First-principles data

CH₄ on an otherwise clean W(110) surface, coverage 0.88 per nm², intact | r²SCAN+rVV10 | nearest nonbonded approach of adsorbate H to surface W 2.74 Å | largest C-H bond length change upon adsorption 0.009 Å